Computed values

[r²SCAN+rVV10] V4AuCuC2 [P-6m2, #187], point defect Ni_Cu, substituted fraction x = 1/4: substitution energy E_sub = -0.26 eV
[hybrid DFT (HSE06)] Sr4NiS6 [R-3c, #167]: formation enthalpy = -1.61 eV per atom
[DFT (r2SCAN)] (0001) MnFe2Ni2 surface [R-3m, #166], slab thickness = 4.0 Å: surface energy = 2.07 J m⁻²
[hybrid DFT (HSE06)] (11-20) HgIn4P4S surface [R3m, #160], slab thickness = 8.3 Å: ionisation energy = 5.85 eV
[DFT (r2SCAN)] Ca2LaSe3 [P-3m1, #164], neutral point defect B_i, 24-atom supercell, elemental reference states: E_f = 2.95 eV
[RS-DDH] Cd4Sn5GeO16 [P-1], neutral O vacancy (site 2 of 8), 52-atom cell: calculated largest spacing between adjacent energy levels near the Fermi level = 3.094 eV, calculated E_gap (HOMO-LUMO) = 3.094 eV
[DFT (r2SCAN)] (100) GeSc2Te4 surface [I-4m2, #119], slab thickness = 11.6 Å: electron affinity χ = 4.21 eV
[rev-vdW-DF2] WHfTe2S2 [Cm, #8]: density of states N(E) averaged over approximately EF ± 0.4 eV = 0.544 states/eV per atom
[DFT-PBEsol] UPdIn [P-62m, #189]: cell parameter a = 7.163 angstrom, unit-cell parameter c = 4.223 angstrom, calculated density = 12.19 g/cm^3, average nearest-neighbor distance = 2.835 angstrom, smallest interatomic separation = 2.747 angstrom; vs observed: a = 7.414 Å (Fe2P type)
[DFT-PBEsol] (100) Sr2Ti2AsSbOF2 surface [I4mm, #107], slab thickness = 8.1 Å (remark: doubtful: the gap is so narrow that the bands may be crossed or inverted): calculated smallest valence-to-conduction band gap at the same k-point = 0.226 eV
[DFT-PBEsol] Y4RuCu3, (110) surface slab, ~7 Å thick, outermost Cu replaced by Zn: workfunction = 3.63 eV
[DFT (r2SCAN)] Cr4GeSe8 [R-3m]: cell parameter a = 7.183 angstrom, unit-cell parameter c = 19.19 angstrom